binary-encounter-Bethe (BEB) theory on Hartree-Fock orbitals with an ωB97M-V threshold run on gaseous Si(SH)3, name: tris(sulfanyl)silicon (remark: not checked against measurements) finished: total ionization cross section at an incident electron energy of 8 eV = 0.0580 Å², total ionization cross section at an incident electron energy of 10 eV = 0.411 Å², total ionization cross section at an incident electron energy of 12 eV = 1.23 Å², total ionization cross section at an incident electron energy of 15 eV = 3.38 Å², total ionization cross section at an incident electron energy of 20 eV = 7.14 Å², total ionization cross section at an incident electron energy of 30 eV = 11.7 Å²
binary-encounter-Bethe (BEB) theory on Hartree-Fock orbitals with an ωB97M-V threshold run on gaseous HfCpBr2, name: dibromo(cyclopentadienyl)hafnium (remark: not checked against measurements; Hartree-Fock's electronic state may differ from DFT's) finished: total ionization cross section at an incident electron energy of 8 eV = 0.224 Å², total ionization cross section at an incident electron energy of 10 eV = 0.598 Å², total ionization cross section at an incident electron energy of 12 eV = 1.78 Å², total ionization cross section at an incident electron energy of 15 eV = 5.00 Å², total ionization cross section at an incident electron energy of 20 eV = 10.1 Å², total ionization cross section at an incident electron energy of 30 eV = 16.8 Å²
binary-encounter-Bethe (BEB) theory on Hartree-Fock orbitals with an ωB97M-V threshold run on gaseous Mn(allyl), name: (allyl)manganese (remark: not checked against measurements; Hartree-Fock's electronic state may differ from DFT's) finished: total ionization cross section at an incident electron energy of 8 eV = 0.423 Å², total ionization cross section at an incident electron energy of 10 eV = 1.41 Å², total ionization cross section at an incident electron energy of 12 eV = 2.27 Å², total ionization cross section at an incident electron energy of 15 eV = 3.51 Å², total ionization cross section at an incident electron energy of 20 eV = 5.70 Å², total ionization cross section at an incident electron energy of 30 eV = 8.74 Å²
binary-encounter-Bethe (BEB) theory on Hartree-Fock orbitals with an ωB97M-V threshold run on gaseous C5Me5H, name: pentamethylcyclopentadiene (remark: not checked against measurements) finished: total ionization cross section at an incident electron energy of 8 eV = 0.215 Å², total ionization cross section at an incident electron energy of 10 eV = 0.797 Å², total ionization cross section at an incident electron energy of 12 eV = 1.53 Å², total ionization cross section at an incident electron energy of 15 eV = 3.30 Å², total ionization cross section at an incident electron energy of 20 eV = 8.50 Å², total ionization cross section at an incident electron energy of 30 eV = 16.3 Å²
binary-encounter-Bethe (BEB) theory on Hartree-Fock orbitals with an ωB97M-V threshold run on gaseous TaBr, name: tantalum monobromide (remark: not checked against measurements; its ionization threshold is unsure; Hartree-Fock's electronic state may differ from DFT's; a ground state's spin is unsure) finished: total ionization cross section at an incident electron energy of 8 eV = 0.0934 Å², total ionization cross section at an incident electron energy of 10 eV = 0.669 Å², total ionization cross section at an incident electron energy of 12 eV = 1.52 Å², total ionization cross section at an incident electron energy of 15 eV = 3.35 Å², total ionization cross section at an incident electron energy of 20 eV = 5.77 Å², total ionization cross section at an incident electron energy of 30 eV = 8.23 Å²
binary-encounter-Bethe (BEB) theory on Hartree-Fock orbitals with an ωB97M-V threshold run on gaseous AlHPh, name: hydrido(phenyl)aluminium (remark: not checked against measurements) finished: total ionization cross section at an incident electron energy of 8 eV = 0.207 Å², total ionization cross section at an incident electron energy of 10 eV = 0.822 Å², total ionization cross section at an incident electron energy of 12 eV = 1.95 Å², total ionization cross section at an incident electron energy of 15 eV = 3.89 Å², total ionization cross section at an incident electron energy of 20 eV = 7.39 Å², total ionization cross section at an incident electron energy of 30 eV = 12.2 Å²
binary-encounter-Bethe (BEB) theory on Hartree-Fock orbitals with an ωB97M-V threshold run on gaseous Ru(CO)4(CNMe), name: tetracarbonyl(methyl isocyanide)ruthenium (remark: not checked against measurements; Hartree-Fock's electronic state may differ from DFT's) finished: total ionization cross section at an incident electron energy of 8 eV = 0.121 Å², total ionization cross section at an incident electron energy of 10 eV = 0.863 Å², total ionization cross section at an incident electron energy of 12 eV = 1.65 Å², total ionization cross section at an incident electron energy of 15 eV = 2.95 Å², total ionization cross section at an incident electron energy of 20 eV = 6.12 Å², total ionization cross section at an incident electron energy of 30 eV = 12.7 Å²
binary-encounter-Bethe (BEB) theory on Hartree-Fock orbitals with an ωB97M-V threshold run on gaseous SiH2(NMe3), name: dihydrido(trimethylamine)silicon (remark: not checked against measurements) finished: total ionization cross section at an incident electron energy of 8 eV = 0.365 Å², total ionization cross section at an incident electron energy of 10 eV = 1.31 Å², total ionization cross section at an incident electron energy of 12 eV = 2.20 Å², total ionization cross section at an incident electron energy of 15 eV = 3.67 Å², total ionization cross section at an incident electron energy of 20 eV = 6.73 Å², total ionization cross section at an incident electron energy of 30 eV = 11.2 Å²